First-principles data

[MS-PBEl] Ni2FeMgC (P4/mmm), -1.5% uniaxial strain along [100]: net spin moment = 0.4 Bohr magnetons per atom
[PBEsol+SOC] TiTaMg2 (P4/mmm), on the lattice of TiTaIn2: net spin moment = 0.2 Bohr magnetons per atom